{"formula": "Rb2KTlI4", "sg": "P2/m", "case": "neutral Li interstitial defect, 32 atoms/cell", "xc": "DD-RSH-CAM", "calculated largest energy gap near the Fermi level [eV]": 2.930, "calculated E_LUMO − E_HOMO [eV]": 2.357, "M_tot per cell [μ_B]": 1, "maximum local spin moment [μ_B]": 0.226}
{"formula": "GaAlSe3", "case": "neutral Al on the Ga site in a sheet, 60 atoms/cell", "xc": "HSE06", "calculated largest energy gap near the Fermi level [eV]": 2.977, "calculated E_LUMO − E_HOMO [eV]": 2.977}